Simulation summary

We ran PET-OMat-S (machine-learned potential) on Ge3Pb3C2 in Pmm2 and found that its mean atomic volume is 22.0 Å^3/atom.
We ran DFT (r2SCAN) on Sc3CdGa2 in P4/mmm, tetragonal and found that its ΔHf is -0.56 eV atom⁻¹.
We ran DFT (r2SCAN) on VMoPtNi in Pmmm, orthorhombic and found that its total EPC strength λ is 0.585 and its electronic mean free path ℓ at 300 K is 4.913 nm.
We ran DFT (PBEsol) on In2Ga5Sb7 in R3m, rhombohedral and found that its mean atomic volume is 30.3 Å^3/atom.